Calculated properties

PBEsol predicts that monoclinic NbY2KO6 [No. 12] has a K0 of 115 GPa.

MACE-MPA-0 (machine-learned potential) predicts that tetragonal Mo2W2Nb3Ta [No. 107] has a K0 of 269 GPa.

PET-OMat-S (machine-learned potential) gives B4P2AsSb [R3m] a K0 of 129 GPa.

HSE06 predicts that orthorhombic Sc3GeSe2 [No. 71] has a K0 of 85 GPa.

rVV10 gives triclinic In6Te3Se2S [No. 1] a K0 of 25 GPa.

PBEsol predicts that tetragonal Ga2CO [No. 122] has a K0 of 151 GPa.

LDA gives cubic GaIrZrMg [No. 216] a K0 of 161 GPa.

HSE06 gives rhombohedral Cu4SiP [No. 166] a K0 of 115 GPa.